At the PBEsol level, La5Sn3 (space group P63/mcm, No. 193) (+3% biaxial strain in the (10-10) plane) shows a density of states within about 0.4 eV of the Fermi level of 1.107 states/eV per atom, an energy relative to the unstrained cell of 13.99 meV/atom and a mean in-plane stress, positive in tension of 2.333 GPa. According to PBE+D3(BJ), ReSSe (space group P-6m2) has a density of states within about 0.4 eV of the Fermi level of 0.707 states/eV per atom. At the optB88-vdW level, CoAuAs2S2 (space group P21, No. 4) (+1.5% biaxial strain in the (010) plane) shows a density of states within about 0.4 eV of the Fermi level of 0.534 states/eV per atom. At the LDA level, Ta3Si3C5 (space group Cm) shows a density of states within about 0.4 eV of the Fermi level of 0.186 states/eV per atom.